Simulation summary

Q: What does WC give for BeZn3S4 in P-43m (remark: doubtful: it includes the strain energy of another functional's geometry)?
A: The enthalpy of formation is -0.88 eV atom⁻¹.

Q: What does LDA give for K3TaTe4 in I-43m?
A: The average volume per atom is 34.8 Å^3/atom.